Simulation summary

Al0.375In0.625P/Sn0.0625Ge0.9375 heterojunction on Ge(110); HSE06 + spin-orbit coupling; hole barrier from the first layer into the second -1.299 eV; calculated first layer's gap 2.075 eV; calculated second layer's gap 0.482 eV
Ge/AlP0.8125As0.1875 heterojunction on Si0.0625Ge0.9375(110); HSE06 + spin-orbit coupling; hole barrier from the first layer into the second 1.536 eV; calculated first layer's gap 0.698 eV; calculated second layer's gap 2.014 eV
ZnO/Mg0.25Zn0.75O on GaN(10−10); HSE06 + spin-orbit coupling (remark: this method failed a lab check: barrier for holes); hole barrier from the first layer into the second 0.234 eV
PbHf0.5Ti0.5O3/BaZr0.5Ti0.5O3 on BaZr0.5Ti0.5O3(001); a dielectric-dependent hybrid + spin-orbit coupling; hole barrier from the first layer into the second 0.949 eV; calculated first layer's gap 3.175 eV; calculated second layer's gap 4.082 eV
KNbO3/Pb0.5Ca0.5ZrO3 heterojunction on SrZr0.75Sn0.25O3(001); a dielectric-dependent hybrid + spin-orbit coupling; hole barrier from the first layer into the second -0.595 eV; calculated first layer's gap 2.705 eV; calculated second layer's gap 4.353 eV
PbZr0.75Ti0.25O3/SrZrO3 on SrZrO3(001); a dielectric-dependent hybrid + spin-orbit coupling; hole barrier from the first layer into the second 1.339 eV; calculated first layer's gap 3.228 eV; calculated second layer's gap 5.925 eV
CaTiO3/KTaO3 on SrTiO3(001); a dielectric-dependent hybrid + spin-orbit coupling; hole barrier from the first layer into the second 0.247 eV; calculated first layer's gap 3.834 eV; calculated second layer's gap 3.854 eV
PbSnO3/KSb0.25Nb0.75O3 heterojunction on KSb0.25Nb0.75O3(001); a dielectric-dependent hybrid + spin-orbit coupling; hole barrier from the first layer into the second 0.649 eV; calculated first layer's gap 3.184 eV; calculated second layer's gap 3.199 eV
β-AlGaO3/β-Ga1.5Al0.5O3 heterojunction on β-Ga2O3(001); a dielectric-dependent hybrid + spin-orbit coupling (remark: this method failed a lab check: barrier for holes); hole barrier from the first layer into the second -0.159 eV
Ca0.5Pb0.5Hf0.25Ti0.75O3/KTaO3 heterojunction on SrTiO3(001); a dielectric-dependent hybrid + spin-orbit coupling; hole barrier from the first layer into the second 1.585 eV; calculated first layer's gap 2.361 eV; calculated second layer's gap 3.854 eV
LaGa0.5Al0.5O3/SrTi0.75Zr0.25O3 heterojunction on LaGa0.5Al0.5O3(001); a dielectric-dependent hybrid + spin-orbit coupling; hole barrier from the first layer into the second 0.028 eV; calculated first layer's gap 6.206 eV; calculated second layer's gap 3.881 eV
β-Ga1.75In0.25O3/β-Al0.5In0.25Ga1.25O3 heterojunction on β-Ga1.75In0.25O3(010); a dielectric-dependent hybrid + spin-orbit coupling (remark: this method failed a lab check: barrier for holes); hole barrier from the first layer into the second -0.107 eV
Al0.875Ga0.125N/AlN on Al0.8125Ga0.1875N(10−10); HSE06 + spin-orbit coupling (remark: this method failed a lab check: barrier for holes); hole barrier from the first layer into the second 0.110 eV
β-Al0.25Ga1.75O3/β-AlGaO3 on β-Al1.25Ga0.75O3(001); a dielectric-dependent hybrid + spin-orbit coupling (remark: this method failed a lab check: barrier for holes); hole barrier from the first layer into the second 0.109 eV
Sr0.5Pb0.5Hf0.5Ge0.5O3/NaNb0.25Ta0.75O3 heterojunction on SrTiO3(001); a dielectric-dependent hybrid + spin-orbit coupling; hole barrier from the first layer into the second 1.037 eV; calculated first layer's gap 4.183 eV; calculated second layer's gap 4.071 eV
Ga0.9375In0.0625N/Ga0.5625Al0.4375N heterojunction on GaN(0001); HSE06 + spin-orbit coupling (remark: this method failed a lab check: barrier for holes); hole barrier from the first layer into the second 0.372 eV
K0.5Na0.5TaO3/BiGa0.5Sc0.5O3 on SrTiO3(001); a dielectric-dependent hybrid + spin-orbit coupling; hole barrier from the first layer into the second -0.942 eV; calculated first layer's gap 4.009 eV; calculated second layer's gap 3.363 eV
β-AlGaO3/β-Al1.5In0.25Ga0.25O3 heterojunction on β-Ga2O3(−201); a dielectric-dependent hybrid + spin-orbit coupling (remark: this method failed a lab check: barrier for holes); hole barrier from the first layer into the second 0.001 eV
ZnO/Zn0.625Mg0.375O heterojunction on Al0.25Ga0.75N(0001); HSE06 + spin-orbit coupling (remark: this method failed a lab check: barrier for holes); hole barrier from the first layer into the second 0.360 eV
Al0.125Ga0.875As0.75Sb0.25/Ge on Ge(110); HSE06 + spin-orbit coupling; hole barrier from the first layer into the second -0.236 eV; calculated first layer's gap 1.107 eV; calculated second layer's gap 0.716 eV
KTaO3/NaNbO3 heterojunction on KTaO3(001); a dielectric-dependent hybrid + spin-orbit coupling; hole barrier from the first layer into the second -0.242 eV; calculated first layer's gap 3.775 eV; calculated second layer's gap 3.147 eV
KSb0.25Nb0.75O3/KTaO3 heterojunction on KSb0.25Nb0.75O3(001); a dielectric-dependent hybrid + spin-orbit coupling; hole barrier from the first layer into the second 0.002 eV; calculated first layer's gap 3.199 eV; calculated second layer's gap 3.777 eV
LaY0.75Al0.25O3/Bi0.5La0.5InO3 heterojunction on Bi0.5La0.5InO3(001); a dielectric-dependent hybrid + spin-orbit coupling; hole barrier from the first layer into the second -0.609 eV; calculated first layer's gap 6.605 eV; calculated second layer's gap 3.988 eV
Sr0.5Pb0.5Sn0.5Ti0.5O3/KTa0.5Sb0.5O3 on Sr0.5Pb0.5Sn0.5Ti0.5O3(001); a dielectric-dependent hybrid + spin-orbit coupling; hole barrier from the first layer into the second 1.191 eV; calculated first layer's gap 3.817 eV; calculated second layer's gap 4.962 eV